First-principles data

With transition-state theory on r²SCAN+rVV10, we obtain for the reaction H* + H* → H2(g) (recombinative desorption) at the two atoms of one dimer (Si-H and Si-H) on otherwise clean silicon (001) surface with 2×1 periodicity and a single antimony atom immediately below the reaction site (lateral cell area of 2.36 nm²) (remark: this method missed its lab check on barriers; a lower path may exist) a base-10 logarithm of the barrier-crossing rate constant in s⁻¹ at 400 °C of -5.5, a base-10 logarithm of the barrier-crossing rate constant in s⁻¹ at 600 °C of -1.2, a base-10 logarithm of the barrier-crossing rate constant in s⁻¹ at 800 °C of 1.6 and a base-10 logarithm of the barrier-crossing rate constant in s⁻¹ at 1000 °C of 3.5.
Calculations on an isolated pair of neutral Cr and Hf atoms (lowest electronic state found, relative to the separate atoms) with scalar-relativistic CCSD(T) (remark: not checked against measurements) yield a two-body interaction energy at 0.9 Å separation of 203.8 eV.